DFT results

## amorphous Al2O3 with 7.2 OH per nm², surface O atom (bonded to 3 Al; accepting an H bond from O; 2.9 Å below the adsorbate-free surface's top heavy atom) beside intact adsorbed SiH2, coverage 0.90 per nm²
r2SCAN+rVV10 results
remark: one small patch, and a learned potential made the glass; the surface is metastable, as it has a lower form; at best metastable, as a reacted form is lower; a bond of the surface opens
minimum bond distance r_min(O–Al): 1.78 Å
longest O–Al bond length: 1.90 Å
H-bond distance as acceptor, measured to the H on the donor O: 1.71 Å